ωB97M(2)//PBE0-D3(BJ) predicts that the gas-phase reaction AsI3 + NH3 → AsI2(NH2) + HI (remark: not checked against measurements; the saddle lies below the separated products; the barrier from the reactants' complex may be much higher) has an apparent enthalpy barrier of the single step at 298 K, relative to infinitely separated reactants of 55.7 kJ mol⁻¹.
PBE0-D3(BJ) gives the gas-phase reaction MnCp2 + HF → MnCpF + CpH (remark: not checked against measurements; a ground state's spin is unsure; the reactants first form a complex; the barrier from the reactants' complex may be much higher) an apparent enthalpy barrier of the single step at 298 K, relative to infinitely separated reactants of -14.0 kJ mol⁻¹ and a ΔS‡ (298 K, 1 bar), one step, relative to separated reactants of -153 J/(mol K).
PBE0-D3(BJ) predicts that the gas-phase reaction MoO2(Me-amd)2 + NH3 → MoO2(NH2)(Me-amd) + HMe-amd (Me-amd: N,N'-dimethylacetamidinato) (remark: not checked against measurements; the saddle lies below the separated products; the barrier from the reactants' complex may be much higher) has an apparent enthalpy barrier of the single step at 298 K, relative to infinitely separated reactants of 9.0 kJ mol⁻¹ and a ΔS‡ (298 K, 1 bar), one step, relative to separated reactants of -185 J/(mol K).
PW6B95-D3(BJ)//ωB97X-D3(BJ) gives the gas-phase abstraction Ir(acac)(CO)2 + Cl → Ir(CH3C(O)CHC(CH2)O)(CO)2 + HCl (acac: acetylacetonate) (remark: the same calculation in ωB97M-V missed its lab check on activation energies) a ΔH‡ (298 K, doublet path, vs. separated reactants) of -21.9 kJ mol⁻¹.
r2SCAN+rVV10//PBE0-D3(BJ) predicts that the gas-phase reaction Ru(Me-amd)2(CO)2 → RuH(Me-amd)(CO)2 + CH3NC(CH3)NCH2 (Me-amd: N,N'-dimethylacetamidinate) (remark: the same calculation in ωB97M-V missed its lab check on main-group barriers; the saddle lies below the separated products; a bond opens before this saddle, over an unknown barrier) has an activation enthalpy at 298 K (one step) of 114.7 kJ mol⁻¹.
ωB97M(2)//PBE0-D3(BJ) gives the gas-phase reaction Ti(CH3)2Cp2 → Ti(CH2)Cp2 + CH4 (remark: the same calculation in ωB97M-V missed its lab check on main-group barriers) an activation enthalpy at 298 K (one step) of 114.3 kJ mol⁻¹.
ωB97M-V//PBE0-D3(BJ) gives the gas-phase reaction As(OEt)3 + HF → AsF(OEt)2 + EtOH (remark: not checked against measurements; the barrier from the reactants' complex may be much higher) an apparent enthalpy barrier of the single step at 298 K, relative to infinitely separated reactants of 42.5 kJ mol⁻¹, a one-step Gibbs free energy barrier at 298 K and 1 bar relative to the separated reactants of 90 kJ mol⁻¹, a one-step Gibbs free energy barrier at 500 K and 1 bar relative to the separated reactants of 122 kJ mol⁻¹ and a one-step Gibbs free energy barrier at 700 K and 1 bar relative to the separated reactants of 154 kJ mol⁻¹.
ωB97M-V//ωB97X-D3(BJ) predicts that the gas-phase abstraction reaction of IrH(CO)$_4$ with CH$_3$ to give Ir(CO)$_4$ and CH$_4$ (remark: this method missed its lab check on activation energies; strong spin-orbit coupling is left out) has a ΔH‡ (298 K, doublet path, vs. separated reactants) of 6.2 kJ mol⁻¹.
ωB97M-V//PBE0-D3(BJ) predicts that the gas-phase reaction Si(nPr)(OMe)3 → SiH(OMe)3 + propene (remark: not checked against measurements) has an enthalpy of activation at 298 K (one step) of 321.2 kJ mol⁻¹, a Gibbs free energy of activation at 298 K and 1 bar (one step) of 329 kJ mol⁻¹, a Gibbs free energy of activation at 500 K and 1 bar (one step) of 332 kJ mol⁻¹ and a Gibbs free energy of activation at 700 K and 1 bar (one step) of 334 kJ mol⁻¹.
CCSD(T)//PBE0-D3(BJ) predicts that the gas-phase reaction Ge(vinyl)4 → GeH(vinyl)3 + C2H2 (remark: not checked against measurements; a lower saddle may have been missed) has an enthalpy of activation at 298 K (one step) of 370.5 kJ mol⁻¹.
CCSD(T)//PBE0-D3(BJ) predicts that the gas-phase reaction SiH3(NsBu2) + HF → SiH2F(NsBu2) + H2 (remark: not checked against measurements; the barrier from the reactants' complex may be much higher) has an apparent enthalpy barrier of the single step at 298 K, relative to infinitely separated reactants of 118.0 kJ mol⁻¹.
PW6B95-D3(BJ)//ωB97X-D3(BJ) predicts that the gas-phase protolysis MoO2Cl2 + (CH3)2NNH2 → MoO2(CH3N(CH3)NH)Cl + HCl (remark: the same calculation in ωB97M-V missed its lab check on activation energies) has a H(TS) − H(separated reactants) at 298 K on the singlet (S = 0) surface of 12.6 kJ mol⁻¹.